the reaction Al(iPr-amd)* → Al* + iPr-amd* on Al-terminated NiAl(100), iPr-amd: N,N'-diisopropylacetamidinate
functional: harmonic transition-state theory on rev-vdW-DF2
remark: this method missed its lab check on barriers
log10 of the forward rate constant in s⁻¹ at 200 °C: 6.4
log10 of the forward rate constant in s⁻¹ at 300 °C: 7.6
log10 of the forward rate constant in s⁻¹ at 400 °C: 8.5
log10 of the reverse rate constant in s⁻¹ at 300 °C, per site at unit coverages: 1.1

reaction N2H4* → 2 NH2* on Rh(111) precovered with 1.9 (MeCp) per nm², supercell area of 1.57 nm²
functional: harmonic transition-state theory on RPBE//rev-vdW-DF2
log10 of the forward rate constant in s⁻¹ at 200 °C: 7.1
log10 of the forward rate constant in s⁻¹ at 300 °C: 8.0
log10 of the forward rate constant in s⁻¹ at 400 °C: 8.6
log10 of the reverse rate constant in s⁻¹ at 300 °C, per site at unit coverages: -3.2

decomposition of adsorbed Ru(CH₂C(CH)CH₂)(CO)₃ to adsorbed Ru(CO)₃ and CH₂C(CH)CH₂ species on the Al/Ru-terminated (110) surface of RuAl
functional: harmonic transition-state theory on r2SCAN+rVV10//rev-vdW-DF2
remark: the same calculation in rev-vdW-DF2 missed its lab check on barriers; a ligand is bound by another atom than usual; the barrier may be far too high, as the path may not begin at the reactant's lowest pose; the slab's lower magnetic state isn't used
log10 of the forward rate constant in s⁻¹ at 200 °C: 5.4
log10 of the forward rate constant in s⁻¹ at 300 °C: 6.8
log10 of the forward rate constant in s⁻¹ at 400 °C: 7.7

elementary step Al(CH₃)₃(ads) + CuI(ads) → Al(CH₃)₃I(ads) + Cu(ads) on η2-CuAl(001) (Al/Cu termination, axes b < c < a)
functional: harmonic transition-state theory on rev-vdW-DF2
remark: this method missed its lab check on barriers; further bonds break past the saddle
log10 of the forward rate constant in site⁻¹ s⁻¹ at 200 °C and unit coverages: -0.6
log10 of the forward rate constant in site⁻¹ s⁻¹ at 300 °C and unit coverages: 1.5
log10 of the forward rate constant in site⁻¹ s⁻¹ at 400 °C and unit coverages: 2.9
log10 of the reverse rate constant in s⁻¹ at 300 °C, per site at unit coverages: 7.6

the reaction SiH3N(CH3)2* → SiH2N(CH3)2* + H* on Si-terminated MnP-type RhSi(011) (axes b < a < c) precovered with 12.6 Si per nm², 1.58 nm² cell
functional: harmonic transition-state theory on optB88-vdW//rev-vdW-DF2
remark: the same calculation in rev-vdW-DF2 missed its lab check on clean surfaces' barriers; the search may have missed a lower arrangement of the layer; may be too fast, as any rise to the separated fragments isn't counted
log10 of the forward rate constant in s⁻¹ at 200 °C: 7.9
log10 of the forward rate constant in s⁻¹ at 300 °C: 8.6
log10 of the forward rate constant in s⁻¹ at 400 °C: 9.1
base-10 logarithm of the reactive sticking coefficient at 300 °C: -2.4

reaction Ti(N(CH3)2)2Cl2* → Ti(N(CH3)2)2Cl* + Cl* on Al-terminated Al3Ti(110) precovered with 8.6 Cl per nm², supercell area of 1.4 nm²
functional: harmonic transition-state theory on r2SCAN+rVV10//rev-vdW-DF2
remark: the same calculation in rev-vdW-DF2 missed its lab check on clean surfaces' barriers; the surface itself rearranges; the layer rearranges into a higher form than its reference, and a lower one may exist; may include a further rebuilding of the surface; the layer is metastable; only an estimate, as no saddle converged; may be too fast, as any rise to the separated fragments isn't counted
log10 of the forward rate constant in s⁻¹ at 200 °C: -4.6
log10 of the forward rate constant in s⁻¹ at 300 °C: -1.7
log10 of the forward rate constant in s⁻¹ at 400 °C: 0.4
log10(reaction probability per collision from the gas) at 300 °C, site blocking by the layer ignored: -14.2

reaction MoH2Cp2* → MoH2(Cp)* + (Cp)* on Mo/Si-terminated tetragonal MoSi2(110)
functional: harmonic transition-state theory on r2SCAN+rVV10//rev-vdW-DF2
remark: the same calculation in rev-vdW-DF2 missed its lab check on barriers
log10 of the forward rate constant in s⁻¹ at 200 °C: 9.6
log10 of the forward rate constant in s⁻¹ at 300 °C: 10.2
log10 of the forward rate constant in s⁻¹ at 400 °C: 10.6
log10 of the reverse rate constant in s⁻¹ at 300 °C, per site at unit coverages: 8.1
base-10 logarithm of the reactive sticking coefficient at 300 °C: 0.0

the reaction SiH2OC(CF3)(CHC(CF3)(O))* → hfac* + SiH2* on Ir(100), hfac: hexafluoroacetylacetonate
functional: harmonic transition-state theory on optB88-vdW//rev-vdW-DF2
remark: the same calculation in rev-vdW-DF2 missed its lab check on barriers; the saddle is mainly another motion than the bond's breaking; further bonds break past the saddle
log10 of the forward rate constant in s⁻¹ at 200 °C: 9.7
log10 of the forward rate constant in s⁻¹ at 300 °C: 10.3
log10 of the forward rate constant in s⁻¹ at 400 °C: 10.7
log10 of the reverse rate constant in s⁻¹ at 300 °C, per site at unit coverages: 8.1

CHCHCHCHCO* + O* → CCHCHCHCO* + OH* step on the (111) surface of Pt
functional: harmonic transition-state theory on optB88-vdW//rev-vdW-DF2
remark: the same calculation in rev-vdW-DF2 missed its lab check on barriers
log10 of the forward rate constant in site⁻¹ s⁻¹ at 200 °C and unit coverages: -1.6
log10 of the forward rate constant in site⁻¹ s⁻¹ at 300 °C and unit coverages: 1.0
log10 of the forward rate constant in site⁻¹ s⁻¹ at 400 °C and unit coverages: 2.9
log10 of the reverse rate constant in s⁻¹ at 300 °C, per site at unit coverages: 0.8

conversion of surface-bound Si₂H₆ to surface-bound SiH₃SiH₂ and one H adatom on Ru(0001) with acac preadsorbed at an areal density of 2.5 nm⁻², 1.59 nm² cell, acac: acetylacetonate
functional: harmonic transition-state theory on rev-vdW-DF2
remark: this method missed its lab check on clean surfaces' barriers; an adsorbate has partly split; an adsorbed state may be short-lived; it may split as it lands
log10 of the forward rate constant in s⁻¹ at 200 °C: 12.7
log10 of the forward rate constant in s⁻¹ at 300 °C: 12.8
log10 of the forward rate constant in s⁻¹ at 400 °C: 12.9

cyclo[C(CH₃)(NCH₃)N(CH₃)SiH]* + * → cyclo[C(CH₃)(NCH₃)N(CH₃)Si]* + H* over Co(0001)
functional: harmonic transition-state theory on optB88-vdW//rev-vdW-DF2
remark: the same calculation in rev-vdW-DF2 missed its lab check on barriers; no saddle was found on the path
log10 of the forward rate constant in s⁻¹ at 200 °C: 13.0
log10 of the forward rate constant in s⁻¹ at 300 °C: 13.1
log10 of the forward rate constant in s⁻¹ at 400 °C: 13.1
log10 of the reverse rate constant in s⁻¹ at 300 °C, per site at unit coverages: 9.9

cleavage of Si₂H₆* into SiH₃SiH₂* + H* on a TaSi₂(101̄2) slab terminated by Si and pre-covered by 7.9 CH₃ per nm², supercell area of 1.53 nm²
functional: harmonic transition-state theory on rev-vdW-DF2
remark: this method missed its lab check on clean surfaces' barriers; the surface itself rearranges; an adsorbed state may be short-lived; it may split as it lands; the layer has a lower arrangement that the search missed; the layer rearranges into a higher form than its reference, and a lower one may exist; the barrier may be too low, as DFT didn't follow the whole path
log10 of the forward rate constant in s⁻¹ at 200 °C: 9.6
log10 of the forward rate constant in s⁻¹ at 300 °C: 9.7
log10 of the forward rate constant in s⁻¹ at 400 °C: 9.8

the reaction Mo(NH3)(CO)5* → Mo(CO)5* + NH3* on Mo/N-terminated β-Mo2N(001)
functional: harmonic transition-state theory on r2SCAN+rVV10//rev-vdW-DF2
remark: the same calculation in rev-vdW-DF2 missed its lab check on barriers; only an estimate, as no saddle converged; further bonds break past the saddle
log10 of the forward rate constant in s⁻¹ at 200 °C: 2.3
log10 of the forward rate constant in s⁻¹ at 300 °C: 4.3
log10 of the forward rate constant in s⁻¹ at 400 °C: 5.7

the reaction AlH2* → AlH* + H* on Al-terminated D023-ZrAl3(110)
functional: harmonic transition-state theory on r2SCAN+rVV10//rev-vdW-DF2
remark: the same calculation in rev-vdW-DF2 missed its lab check on barriers
log10 of the forward rate constant in s⁻¹ at 200 °C: 10.6
log10 of the forward rate constant in s⁻¹ at 300 °C: 11.1
log10 of the forward rate constant in s⁻¹ at 400 °C: 11.5
log10 of the reverse rate constant in s⁻¹ at 300 °C, per site at unit coverages: 10.5

the reaction SiH2I* → SiH2* + I* on Si-terminated HfSi(210) (axes b < c < a)
functional: harmonic transition-state theory on r2SCAN+rVV10//rev-vdW-DF2
remark: the same calculation in rev-vdW-DF2 missed its lab check on barriers
log10 of the forward rate constant in s⁻¹ at 200 °C: 12.4
log10 of the forward rate constant in s⁻¹ at 300 °C: 12.4
log10 of the forward rate constant in s⁻¹ at 400 °C: 12.4
log10 of the reverse rate constant in s⁻¹ at 300 °C, per site at unit coverages: 10.3

reaction Mo(N(CH3)2)4* + H* → Mo(N(CH3)2)3* + HN(CH3)2* on Si-terminated Mo5Si3(110)
functional: harmonic transition-state theory on rev-vdW-DF2
remark: this method missed its lab check on barriers; a lower path, on which other bonds change too, may exist; a much lower path may exist
log10 of the forward rate constant in site⁻¹ s⁻¹ at 200 °C and unit coverages: -10.0
log10 of the forward rate constant in site⁻¹ s⁻¹ at 300 °C and unit coverages: -6.4
log10 of the forward rate constant in site⁻¹ s⁻¹ at 400 °C and unit coverages: -3.9
log10 of the reverse rate constant in s⁻¹ at 300 °C, per site at unit coverages: -12.9

the reaction AlH2(acac)* → AlH2* + acac* on Al-terminated Ni2Al3(10-11), acac: acetylacetonate
functional: harmonic transition-state theory on optB88-vdW//rev-vdW-DF2
remark: the same calculation in rev-vdW-DF2 missed its lab check on barriers; a bond is so stretched that an adsorbate may be little more than its pieces; the saddle has no imaginary mode on a rigid slab; the barrier may be far too high, as the path may not begin at the reactant's lowest pose
log10 of the forward rate constant in s⁻¹ at 200 °C: 4.6
log10 of the forward rate constant in s⁻¹ at 300 °C: 6.1
log10 of the forward rate constant in s⁻¹ at 400 °C: 7.2

the reaction Ti(N(CH3)2)2Cl2* → Ti(N(CH3)2)Cl2* + N(CH3)2* on Si-terminated C54-TiSi2(111) precovered with 8.8 Si per nm², 1.36 nm² cell
functional: harmonic transition-state theory on RPBE//rev-vdW-DF2
remark: DFT didn't follow the whole path; may be too fast, as any rise to the separated fragments isn't counted; the reactant is unbound in this method, so this means little
log10 of the forward rate constant in s⁻¹ at 200 °C: 8.2
log10 of the forward rate constant in s⁻¹ at 300 °C: 8.9
log10 of the forward rate constant in s⁻¹ at 400 °C: 9.3

decomposition TiCl* ⟶ Ti* + Cl* over Si/Ti-terminated Ti₅Si₃(0001)
functional: harmonic transition-state theory on rev-vdW-DF2
remark: this method missed its lab check on barriers
log10 of the forward rate constant in s⁻¹ at 200 °C: 7.8
log10 of the forward rate constant in s⁻¹ at 300 °C: 8.6
log10 of the forward rate constant in s⁻¹ at 400 °C: 9.2

reaction Ni(acac)2* → Ni(acac)* + acac* on Ni/Si-terminated NiSi(111) precovered with 2.6 H per nm², 1.54 nm² cell, acac: acetylacetonate
functional: harmonic transition-state theory on RPBE//rev-vdW-DF2
remark: the layer rearranges into a higher form than its reference, and a lower one may exist; the path may rise further; only an estimate, as no saddle converged; may be too fast, as any rise to the separated fragments isn't counted; DFT didn't follow the whole path; the reactant is unbound in this method, so this means little
log10 of the forward rate constant in s⁻¹ at 200 °C: 2.7
log10 of the forward rate constant in s⁻¹ at 300 °C: 4.2
log10 of the forward rate constant in s⁻¹ at 400 °C: 5.3

CH₃CNHCH₃* → CH₃CNHCH₂* + H* on Co/Si-terminated CoSi₂(110)
functional: harmonic transition-state theory on r2SCAN+rVV10//rev-vdW-DF2
remark: the same calculation in rev-vdW-DF2 missed its lab check on barriers
log10 of the forward rate constant in s⁻¹ at 200 °C: 4.2
log10 of the forward rate constant in s⁻¹ at 300 °C: 5.7
log10 of the forward rate constant in s⁻¹ at 400 °C: 6.8
log10 of the reverse rate constant in s⁻¹ at 300 °C, per site at unit coverages: 3.1

reaction SiBr* → Br* + Si* on Si-terminated ZrSi2(021) (axes c < a < b)
functional: harmonic transition-state theory on optB88-vdW//rev-vdW-DF2
remark: the same calculation in rev-vdW-DF2 missed its lab check on barriers
log10 of the forward rate constant in s⁻¹ at 200 °C: 7.8
log10 of the forward rate constant in s⁻¹ at 300 °C: 8.7
log10 of the forward rate constant in s⁻¹ at 400 °C: 9.2
log10 of the reverse rate constant in s⁻¹ at 300 °C, per site at unit coverages: 4.3

conversion of surface-bound N₂O to surface-bound NO and one N adatom on Mo(110) with acac preadsorbed at an areal density of 2.3 nm⁻², 1.75 nm² cell, acac: acetylacetonate
functional: harmonic transition-state theory on RPBE//rev-vdW-DF2
remark: the layer rearranges into a higher form than its reference, and a lower one may exist; an adsorbed state may be short-lived; it may split as it lands; the layer has a lower arrangement that the search missed; the barrier may be too high, as the path starts above the reactants' lowest state
log10 of the forward rate constant in s⁻¹ at 200 °C: 6.1
log10 of the forward rate constant in s⁻¹ at 300 °C: 7.3
log10 of the forward rate constant in s⁻¹ at 400 °C: 8.2

reaction NiCp(NO)* → Ni(Cp)* + NO* on Si-terminated NiSi2(111) precovered with 7.8 Cl per nm², supercell area of 1.15 nm²
functional: harmonic transition-state theory on rev-vdW-DF2
remark: this method missed its lab check on clean surfaces' barriers; an adsorbed state may be short-lived; the surface itself rearranges; the layer rearranges into a higher form than its reference, and a lower one may exist; only an estimate, as no saddle converged; may be too fast, as any rise to the separated fragments isn't counted
log10 of the forward rate constant in s⁻¹ at 200 °C: -0.4
log10 of the forward rate constant in s⁻¹ at 300 °C: 1.4
log10 of the forward rate constant in s⁻¹ at 400 °C: 2.7